monoclinic HfO2 (space group P21/c), Sc on Hf's site next to Ta on Hf's site, charge +1, spin 1/2, about C1 symmetry, nucleus: Hf with 7 O at 2.04 to 2.21 Å, 2.14 Å from the atom with the most spin by r²SCAN on HSE06 geometries => N↑ − N↓ in the atom's Voronoi cell -0.014 electrons
monoclinic ZrO2 (space group P21/c, monoclinic), silicon–fluorine complex (Si_Zr–F_O), charge 0, spin 1/2, on the O site with 4 Zr at a mean 2.21 Å, about C1 symmetry, nucleus: Si with 3 O at 1.66 to 1.68 Å, part of the defect and with the most spin by HSE (remark: this charge is never the stable one) => N↑ − N↓ in the atom's Voronoi cell 0.611 electrons, integrated s spin density inside the atomic PAW sphere 0.170 electrons, l = 1 component of the spin population in the atom's PAW sphere 0.177 electrons, d contribution to the site's PAW-sphere spin magnetisation 0.009 electrons
rutile SnO2 (space group P42/mnm), Co on Sn's site, charge +1, spin 1, about C2v symmetry, nucleus: Sn with 6 O at 2.03 to 2.28 Å, 3.92 Å from the atom with the most spin, mean of 2 alike by r²SCAN on HSE06 geometries (remark: the ground state is unsure) => N↑ − N↓ in the atom's Voronoi cell -0.006 electrons
4H-SiC (space group P63mc, hexagonal), rhodium-for-silicon substitution, 4H polytype, charge -2, spin 3/2, on the hexagonal site of Si, about C3v symmetry, nucleus: Si with 4 C at 1.82 to 1.91 Å, 3.09 Å from the atom with the most spin, mean of 3 alike by DD-PBE0 on HSE06 geometries => N↑ − N↓ in the atom's Voronoi cell 0.024 electrons
diamond cubic Si (space group Fd-3m), W on Si's site, charge -1, spin 1/2, about D2d symmetry, nucleus: Si with 4 Si at 2.35 to 2.36 Å, 4.52 Å from the atom with the most spin, mean of 8 alike by HSE => N↑ − N↓ in the atom's Voronoi cell 0.001 electrons
hexagonal La2O3 (space group P-3m1), Ti on La's site, charge 0, spin 1/2, about Cs symmetry, nucleus: La with 7 O at 2.34 to 2.77 Å, 3.44 Å from the atom with the most spin by r²SCAN on HSE06 geometries => N↑ − N↓ in the atom's Voronoi cell 0.012 electrons
bixbyite In2O3 (space group Ia-3, cubic), tellurium-for-oxygen substitution, charge +1, spin 1/2, about C1 symmetry, nucleus: Te with 1 O at 2.25 Å and 4 In at 2.55 to 3.06 Å, part of the defect and with the most spin by r²SCAN on HSE06 geometries (remark: this charge is never the stable one) => N↑ − N↓ in the atom's Voronoi cell 0.339 electrons
GaAs, iron at an interstitial site, charge +1, spin 3/2, about C3v symmetry, nucleus: Ga with 4 As at 2.39 to 2.50 Å and 1 Fe at 2.62 Å, 2.62 Å from the atom with the most spin by DD-PBE0 on HSE06 geometries => N↑ − N↓ in the atom's Voronoi cell 0.002 electrons